DFT results

We ran DFT-PBEsol on BiAs in No. 160 and found that its volume is 27.2 Å³/atom.
When NaCl-type HoN (001) (slab thickness = 4.8 Å) is calculated with DFT-PBE, the work function is 1.84 eV.
We ran DFT-PBEsol on R-Nb₂O₅ (100) in No. 12 (slab thickness = 6.4 Å) and found that its electron affinity is 3.88 eV. In experiments on Nb2O5 (phase not stated), the electron affinity is 4.33 eV.
We ran DFT-PBE on a neutral Mo self-interstitial in ordered W₀.₇₅Mo₀.₂₅STe in No. 156 (36-atom supercell, referenced to the pure elements) (remark: doubtful: it includes the strain energy of another functional's geometry) and found that its formation energy is 2.52 eV.
We ran PET-OMat-S (machine-learned potential) on the (11-20) surface of Ru2PtNi in P3m1 (6.7 Å film) and found that its surface energy is 2.58 J/m2.
When ordered Si₀.₅Ge₀.₅ (100) in No. 51 (H-terminated 9.9 Å slab) is calculated with PET-OMat-S (machine-learned potential), the surface energy relative to the bulk and H2 molecules is 0.154 J/m².
We ran SevenNet-0 (machine-learned potential) on Mo₂VGeSi₅ in No. 8 and found that its shear modulus (Hill average) is 64.18 GPa, its Young's modulus (Hill average) is 172.8 GPa, its Poisson's ratio (Hill average) is 0.347, its longitudinal speed of sound in a polycrystal is 6.671 km/s, its transverse speed of sound in a polycrystal is 3.233 km/s and its elastic Debye temperature is 452.1 K.
When neutral Li in an interstitial position in SiC in No. 119 (32-atom supercell at +1% equibiaxial strain parallel to (001), Si-rich growth conditions) is calculated with SevenNet-l3i5+D3(BJ) (machine-learned potential), the formation energy is 1.03 eV.
We ran HSE06@PBE on ZrO₂ in No. 137 and found that its calculated widest gap near the Fermi level is 6.090 eV and its calculated gap between filled and empty levels is 6.090 eV. In experiments on it, the band gap is 5.8 eV (tetragonal).
We ran DFT-PBE on ordered In₀.₅Al₀.₅P₀.₅Sb₀.₅ (112̄0) in No. 156 (slab thickness = 6.4 Å) and found that its surface energy is 0.32 J/m2.
When Ti substituting for Nb in ferroelectric LiNbO3 in R3c (1 in 8) is calculated with LDA+U, the net spin moment of the cell is 0.998 μB and the largest spin moment on one atom is 0.136 μB.
We ran WC on ordered Cs₀.₅K₀.₅ in No. 221 (remark: doubtful: the pseudopotential, basis or grid may have caused an error) and found that its volume is 72.6 Å³/atom.